We ran HSE06 hybrid DFT on Al on In's site next to N on O's site in bixbyite In2O3 (space group Ia-3) (charge 0, spin 1/2, on the In site with 6 O at a mean 2.18 Å, about C1 symmetry, nucleus: In with 5 O at 2.11 to 2.22 Å and 1 N at 2.47 Å, 2.47 Å from the atom with the most spin) and found that its quadrupole coupling eQVzz/h of ¹¹⁵In is -151 MHz, its field-gradient asymmetry η is 0.67, its net spin on the atom (in its Voronoi cell) is 0.019 electrons, its net s spin on the atom (in its PAW sphere) is -0.006 electrons, its net p spin on the atom (in its PAW sphere) is 0.006 electrons and its net d spin on the atom (in its PAW sphere) is 0.014 electrons.